DFT results

TiTe2O6 (space group #14); DFT-r2SCAN; shear modulus 26.3 GPa; Young's modulus 65.2 GPa; Poisson ratio 0.24; density 4.80 g/cm³; hydrostatic bulk modulus 35.3 GPa; universal anisotropy index 3.1
InPt3Sr3 (space group #12); DFT-r2SCAN; resistivity times mean free path along worst axis 40.3 ×10⁻¹⁶ Ω m²